[r²SCAN+rVV10] Na2PSe2S (C2/m, No. 12): theoretical Eg = 2.29 eV
[hybrid DFT (HSE06)] nickel selenide Ni2Se3 (P-31c, No. 163): theoretical Eg = 0.00 eV
[hybrid DFT (HSE06)] FeK3Te2O9 (P-3m1, No. 164): theoretical Eg = 0.61 eV
[hybrid DFT (HSE06)] MoFeSbO6 (P4_2nm, No. 102): theoretical Eg = 1.32 eV
[hybrid DFT (HSE06)] rubidium cerium chromium sulfide Rb4Ce3CrS8 (R-3m, No. 166): theoretical Eg = 1.67 eV
[hybrid DFT (HSE06)] yttrium tin fluoride Y2SnF8 (C2/m, No. 12): theoretical Eg = 6.10 eV
[hybrid DFT (HSE06)] rubidium strontium niobium phosphide Rb5SrNbP4 (Cc, No. 9): theoretical Eg = 1.65 eV
[hybrid DFT (HSE06)] C12H14B2F8N2 (P2_1/c, No. 14): theoretical Eg = 4.03 eV